Calculated properties

formula	space group	case	theory	remark	result
TaTi3	Imm2, orthorhombic	-	r2SCAN	the magnetic order is undecided	net moment 0.00 μB per atom
4H-SrMnO3	P63/mmc	-	r2SCAN+U	-	net moment 0.00 μB per atom
Sr3Cu2O4Cl2	I4/mmm	-	r2SCAN	-	lowest optical vibration at Γ 68 cm⁻¹
Rb3BP2 (11-1) surface	C2/c, monoclinic	-	r2SCAN	-	surface energy 0.22 J/m²
YMgAg	P-62m	-	r2SCAN	-	phonon-limited resistivity at 300 K along the best direction in r2SCAN, with any correction for spin-orbit coupling 22.96 μΩ cm
TiNi4GeO8	F-43m, cubic	-	r2SCAN+U	-	shear modulus 81 GPa; Young's modulus 213 GPa
Al2Os2ThB	P4/mmm, tetragonal	spin-orbit: if heavy	derived from Eliashberg theory (on r2SCAN's linear response, with PBEsol's spin-orbit correction)	-	depairing current density without defects 6.6 MA/cm²
HfGeS3	Pnma, orthorhombic	-	r2SCAN+rVV10	-	shear modulus 18 GPa; Young's modulus 45 GPa
Mn5GeB2	I4/mcm, tetragonal	-	r2SCAN	-	mean ε2 of the transitions between bands from 800 to 2500 nm 32.5; mean absorption of a small sphere in water from 700 to 1350 nm 4.8 μm² per μm³; mean absorption of a small sphere in water from 400 to 700 nm 14.7 μm² per μm³
SrZrB2O6	R-3, rhombohedral	-	r2SCAN+rVV10	-	net moment 0.00 μB per atom
Au3Rb2Sb4	C2/m, monoclinic	-	r2SCAN	-	energy of formation -0.20 eV per atom
VCs3F8	P63mc, hexagonal	-	r2SCANh	-	energy of formation -3.03 eV per atom
Sc4S3	Cmmm, orthorhombic	-	linear response in r2SCAN	-	electron-phonon coupling λ 0.36
Sc3Sb2Se	Immm, orthorhombic	-	Meep, on r2SCAN	-	wire-grid extinction ratio at 365 nm 26.1 dB; wire-grid transmittance at 365 nm 65 %
Sn2Zn2SbP3 (100) surface	C2, monoclinic	-	r2SCAN	-	surface energy 0.68 J/m²
Cu6LuNaO8	Pm-3, cubic	-	r2SCAN+U	-	energy above competing phases 22 meV/atom